[r²SCAN on HSE06 geometries] wurtzite AlN (P63mc), B on Al's site next to interstitial H, charge 0, spin 1/2, about Cs symmetry, nucleus: N with 1 B at 1.60 Å and 3 Al at 1.92 to 1.93 Å, 1.6 Å from the atom with the most spin, mean of 2 alike (remark: this charge is never the stable one): quadrupole coupling eQVzz/h of ¹⁴N = 1.56 MHz, net spin on the atom (in its Voronoi cell) = 0.045 electrons
[r²SCAN on HSE06 geometries] h-boron nitride, boron–oxygen complex (BN–ON), at the measured lattice, charge 0, spin 1/2, about C1 symmetry, nucleus: N with 3 B at 1.44 to 1.45 Å, 3.27 Å from the atom with the most spin, the higher in isotropic coupling's size of 2 such: quadrupole coupling eQVzz/h of ¹⁴N = -0.06 MHz, net spin on the atom (in its Voronoi cell) = 0.022 electrons
[r²SCAN on HSE06 geometries] wurtzite GaN, Tc on Ga's site, charge +2, spin 1, about C3v symmetry, nucleus: N with 1 Tc at 1.90 Å and 3 Ga at 2.02 to 2.04 Å, 1.9 Å from the atom with the most spin, mean of 3 alike: quadrupole coupling eQVzz/h of ¹⁴N = 0.54 MHz, net spin on the atom (in its Voronoi cell) = 0.079 electrons
[r²SCAN on HSE06 geometries] β-silicon nitride (P6_3/m), aluminum–silicon complex (AlSi–SiN), charge +1, spin 1/2, on the N site with 3 Si at a mean 1.73 Å, about C1 symmetry, nucleus: N with 3 Si at 1.72 to 1.73 Å, 3.09 Å from the atom with the most spin (remark: this charge is never the stable one): quadrupole coupling eQVzz/h of ¹⁴N = -1.98 MHz, net spin on the atom (in its Voronoi cell) = 0.045 electrons